We ran learned potential, on a structure that it relaxed and DFT didn't on the (001) facet of Ti4N5 (I4/m) and found that its H adsorption energy from a machine-learned potential (geometry optimized with that potential, not DFT) is -0.67 eV.